Simulation summary

We ran r2SCAN+rVV10 on Mn_1 on clean MgO(100) and found that its adatom–O bond length (shortest) at the lowest-barrier diffusion transition state is 2.45 Å, its Δz from the clean surface's topmost atom, at the saddle point of the hop with the lowest activation energy is 2.09 Å, its Bader charge in the transition state (TS) of the easiest hop is 0.01 e and its magnitude of the adatom's Hirshfeld magnetic moment (spin only) at the easiest hop's transition state is 4.90 μB.